Simulation summary

Formula; Symmetry; Case; Theory; Remark; Result
bare (110)-oriented tungsten surface; -; adsorbed product of the step Cu(acac)2 → Cu(acac)* + acac*, surface concentration Γ = 0.88 nm⁻²; r²SCAN on r²SCAN+rVV10 geometries; the product may have lower forms; surface work function in the presence of the adsorbate 3.79 eV
amorphous In-Ga-Zn-O (In:Ga:Zn = 5:1:6); -; Zn atom (bonded to 4 O at 1.94 to 2.05 Å), pristine, quenched model 7; r²SCAN with semicore states; "such values missed their lab check; a learned potential made the glass"; ⁶⁷Zn quadrupole coupling constant (C_Q) 30.6 MHz
reaction MoCp2Cl2* → MoCp2Cl* + Cl* on Mo(110) precovered with 11.4 O per nm²; -; slab cell with a surface area of 1.75 nm²; RPBE//rev-vdW-DF2; "the layer has a lower arrangement that the search missed; the barrier may be far too high, as the path may not begin at the reactant's lowest pose; the layer rearranges into a higher form than its reference, and a lower one may exist; no saddle was found on the path"; E_a along the proposed path (from the adsorbed reactant) 0.56 eV
hydroxylated monoclinic HfO2(-111), with 2.3 terminal OH and 2.3 bridging OH per nm²; -; band of the antisymmetric deformation of CH3 bonded to C (4 modes per cell) at the reacting site after the step O-H* + AlEt3 → O-AlEt2* + C2H6, 1.3 nm² cell; GGA-PBEsol; "not checked against measurements; the product may have lower forms; rough, from few k-points"; absolute IR intensity A per cell (E ∥ surface, both directions summed) 18 km/mol
aqueous equilibrium [Cu(C2H3O2)2]⁻ + C2H3O2⁻ ⇌ [Cu(C2H3O2)3]²⁻; -; ligand, in any protonation state: acetate; r²SCAN-D4/SMD//B3LYP-D4 with no outer waters; "the same calculation in ωB97M-V/SMD missed its lab check; the method's mean absolute error on like measurements is 10.1 log units"; decadic logarithm of the complexation constant at 25 °C -4.4
the reaction HCOOH* → HCOO* + H* on Ru(10-15) precovered with 1.2 dmbd per nm²; -; 1.69 nm² cell, dmbd: 2,3-dimethylbutadiene; rev-vdW-DF2; "this method missed its lab check on clean surfaces' barriers; an adsorbed state may be short-lived"; E_a from the adsorbed reactant 0.46 eV
N5 Ta4; I4/m; Ta-site Ru, chemical-potential range limited by precipitation of the pure elements or by vacancies forming spontaneously, without other compounds as competing phases; PBEsol on r²SCAN geometries; not checked against measurements; "Ru impurity formation energy in the Ta-rich limit, referenced to bulk Ru 4.04 eV; Ru impurity formation energy in the N-rich limit, referenced to bulk Ru 1.21 eV"
amorphous In-Ga-Zn-O (In:Ga:Zn = 2:1:3); -; "In atom (bonded to 5 O and 1 H; to 6 O without the defect; 2.19 Å from the defect) at an O vacancy holding one H (charge -1; as H on metal; the missing O was bonded to 2 In, 1 Ga and 1 Zn; nearest metals In at 2.0 Å, In at 2.2 Å, Zn at 2.5 Å, Ga at 3.0 Å and Zn at 3.1 Å)"; r²SCAN; "not checked against measurements; a learned potential made the glass; metals trap two of the electrons, and in HSE06 such forms are almost never as stable as charge +1; without the cell's charged background, about 0.2 eV higher per unit of positive charge; with the core hole its sign may differ"; "initial-state contribution to the In 1s binding energy shift from the average over In atoms in the defect-free film 0.01 eV; initial-state indium 1s core-electron binding energy minus that of the same atom without the defect 0.24 eV"